Within LDA, a neutral magnesium self-interstitial ($\mathrm{Mg_{i}}$) in Ga1 In1 Mg1 O4 (space group #160) (28 atoms per supercell, pure elements as reference) (remark: doubtful: it includes the strain energy of another functional's geometry) is found to have an E$_{f}$ of 1.69 eV.

Within PBE+D3(BJ), a neutral molybdenum monovacancy ($\mathrm{V_{Mo}}$) in Mo1 Nb1 Se4 (space group #187) (24 atoms per supercell, pure elements as reference) is found to have an E$_{f}$ of 4.97 eV.

A neutral N vacancy in zinc-blende GaN (space group F-43m) (32-atom cell, Ga-rich) was studied in GGA-PBE, where its E$_{f}$ equals 2.64 eV.

A neutral Al vacancy (site 1 of 6) in Al6P2AsSb3 (space group Pmm2) (24-atom cell, from the pure elements) was studied in MACE-MPA-0 (machine-learned potential), where its E$_{f}$ equals 4.08 eV.

A neutral P-on-As antisite in Ga3PAsSb (space group P3m1) (24-atom cell, from the pure elements) was studied in GGA-PBEsol (remark: doubtful), where its E$_{f}$ equals -0.07 eV.

A neutral tin self-interstitial ($\mathrm{Sn_{i}}$) in Si7 Sn1 (space group #160) (32-atom supercell, Sn-rich conditions) was studied in LDA (remark: doubtful: it includes the strain energy of another functional's geometry), where its E$_{f}$ equals 2.82 eV.

A neutral Pb vacancy (6-fold site) in Ni3Pb2S2 (space group R-3m) (28-atom cell, from the pure elements) was studied in PET-OMat-S (machine-learned potential), where its E$_{f}$ equals 1.22 eV.

Within rev-vdW-DF2, a neutral silicon self-interstitial ($\mathrm{Si_{i}}$) in Ge1 Pt2 Si1 (space group #6) (32 atoms per supercell, pure elements as reference) (remark: doubtful: it includes the strain energy of another functional's geometry) is found to have an E$_{f}$ of 3.95 eV.